compound; space group; system; method; remark; result
HfSHBr; R3m; -; LDA (VWN); -; CBM effective mass 0.70 m₀
PtPdGe; I-4m2, No. 119; (100)-oriented surface, d_slab = 9.9 Å; rVV10; -; average DOS within approximately ±0.2 eV of the Fermi level 0.447 states/eV per atom
AlIn2As2Sb; Cm, No. 8; -; DFT-PBEsol; -; bulk elastic modulus 55 GPa
Li2O; Fm-3m; Al substituting for Li, 1 in 32; DFT-r2SCAN; -; "unit cell dimension a 4.638 Å; average bond length at the dopant site (4 nearest neighbors) 1.821 Å"
Ga6HgAg3Ba2; P-6m2, No. 187; -; DFT-r2SCAN; doubtful; mixing energy relative to BaAg2Ga3 and BaHg2Ga3 in the P6/mmm structure -2.121 meV per atom
MgSc2Br6; C2/m; sheet, 3 layers; HSE06+D3(BJ); -; theoretical VBM–CBM gap 0.00 eV
Y3AsS2; P-3m1, No. 164; (10-10)-oriented surface, d_slab = 3.4 Å; PET-OMAD-S (machine-learned potential); -; surface formation energy 1.32 J m-2
Ni2RuFe5Co8; Fmm2, No. 42; -; DFT-HSE06; -; total magnetic moment per atom 2.07 Bohr magnetons per atom